Simulation summary

crystal & symmetry & case & method & remark & result \\
\hline
a-HfO2 slab with 6.7 surface OH per nm² & - & tetrakis(dimethylamido)titanium adsorbed, 1.19 nm² surface unit cell & rev-vdW-DF2//r2SCAN+rVV10 & not checked against measurements; includes a rearrangement of the surface; one patch of a glass that a learned potential made & adsorption energy for molecular (undissociated) adsorption, negative if favorable -1.39 eV \\
hydroxylated alpha-Al2O3 (0001) surface with 15.3 bridging OH groups per square nanometre & - & reaction Ru(chd)(CO)3 → Ru(chd)(CO)2* + CO (neutral ligand's displacement; chd = 1,3-cyclohexadiene), surface cell area 1.37 nm² & r2SCAN+rVV10 & the saddle may be that of another motion & Bader charge of the reacting O atom at the transition state -1.44 e; Bader charge of the reacting Ru atom at the transition state 0.79 e; Bader charge of the reacting C atom at the transition state 1.16 e \\
cleavage of hydrogen from surface-bound CNH, with CN and H both staying adsorbed, on CoSi2(111) terminated by silicon & - & - & rev-vdW-DF2 & not checked against measurements & ΔE of reaction with adsorbates at infinite separation 0.02 eV \\
CO2 adsorbed on amorphous SiO2 functionalized with Si-CH3 groups at 4.1 per nm² & - & molecularly adsorbed at 0.69 per nm² & ωB97M-V//r2SCAN+rVV10 & not checked against measurements; one small patch, and a learned potential made the glass; at best metastable, as a reacted form is lower in r2SCAN+rVV10 & adsorption energy E_ads (negative = exothermic) -0.34 eV \\
reaction Ru(chd)(CO)3(g) + 3 N2O(g) → Ru(s) + C6H6(g) + 3 CO2(g) + H2(g) + 3 N2(g) & - & chd: 1,3-cyclohexadiene & CCSD(T) with measured sublimation enthalpies & - & ΔrH(298 K) -9.76 eV \\
amorphous InGaZnO4 (cooled at 3 K/ps) & - & Zn atom (bonded to 4 O; 3.40 Å from the defect) at interstitial H (charge -1; as H on metal; nearest metals Zn at 1.7 Å, Ga at 1.8 Å, Ga at 3.0 Å, Zn at 3.3 Å and Ga at 3.3 Å) & HSE06 on r2SCAN geometries & such values missed their lab check; a learned potential made the glass; usually not the lowest form at this charge; includes a lasting rearrangement of the glass & zinc-67 quadrupolar coupling C_Q 34.3 MHz \\
Si(100)-(2×1), with one F on each dimer atom & - & surface Si atom (bonded to F and 3 Si, and to N of the adsorbate; 1.3 Å below the adsorbate-free surface's top heavy atom) beside intact adsorbed HNMe2, coverage 0.85 per nm² & r2SCAN+rVV10 & - & internuclear distance of the silicon-fluorine bond 1.64 angstrom; shortest Si–Si bond length 2.40 angstrom; max. Si-Si bond distance 2.51 angstrom; bond length between surface Si and adsorbate N 2.06 angstrom \\
Mo & Im-3m & Br hopping between interstitial positions & r2SCAN+rVV10 + harmonic transition-state theory on rescaled r2SCAN geometries and vibrations & not checked against measurements; the small cell strains the interstitial, raising its energy; the small cell strains the saddle, raising its energy; rough, as the barrier is comparable to kT; most of the impurity would be trapped at vacancies, so a measured diffusivity would be lower & log₁₀ D (D in m²/s) at 100 °C -8.5; log₁₀ D (D in m²/s) at 400 °C -8.3; log₁₀ D (D in m²/s) at 800 °C -8.2; activation energy for diffusion from the Arrhenius slope at 400 °C 0.03 eV; log10 of the diffusion pre-exponential factor D0 (m²/s) at 400 °C -8.1 \\
Al substituting for Zr paired with an O vacancy at the 180° domain wall on (100) in polar orthorhombic (Pca2₁) ZrO2 & - & with the tetragonal pattern reversed and the polar layers in register, charge +1, defect at (0, 0, 0) and (0.25, -0.25, 0.25) of the non-polar parent's cell, 3-fold O site, one defect per 51 Å² of wall, wall moving with oxygen crossing the cation plane & HSE06 on r2SCAN+rVV10 geometries & not checked against measurements; the defect changes its form as the wall passes; a layer can be half reversed, so the wall's places are only nominal; uncorrected for its images' field, which can attract the wall & largest overall uphill energy for the domain wall to get past the defect, easier of the two directions 1.200 eV; overall energy barrier for the domain wall to pass the defect, harder direction 1.425 eV \\
layered hexagonal (held flat) AlN with Ca on 25% of the cation sites and Si on 25% of the cation sites & - & stress-free, one quasi-random Al24Ca12Si12N48 cell & DFT-LDA & not checked against measurements & relative energy with respect to the wurtzite phase 268.7 meV per formula unit \\
O-deficient site (V_O) with added N close to the a-HfO2/a-In3GaZn2O8 interface & - & d_int = 2.9 Å (in a-In3GaZn2O8, from interface #1) & HISS & one site in one model; the same calculation in HSE06 missed its lab check & +2/-1 CTL referenced to the VBM of amorphous In3GaZn2O8 1.99 eV \\